silver atom replacing sulfur in a free-standing 2H-MoS2 monolayer | r2SCAN+rVV10 | most stable charge with Fermi level in mid gap 0.00 e
intralayer N interstitial in free-standing monolayer 2H-MoSe2 | r2SCAN+rVV10 | most stable charge with Fermi level in mid gap 0.00 e
Cs adatom defect in free-standing monolayer WS2 (2H phase) | dielectric-dependent range-separated hybrid r2SCAN (remark: a further charge may be stable) | most stable charge with Fermi level in mid gap 1 e | highest stable charge 1 e | lowest stable charge 0.00 e
(Nb_WV_Se) pair in suspended monolayer 2H-WSe2 | r2SCAN+rVV10 | most stable charge with Fermi level in mid gap -1 e
C on B's site beside an adatom of H in free-standing monolayer h-BN | r2SCAN+rVV10 | most stable charge with Fermi level in mid gap 0.00 e
Sb_P in free-standing monolayer phosphorene | r2SCAN+rVV10 | most stable charge with Fermi level in mid gap 0.00 e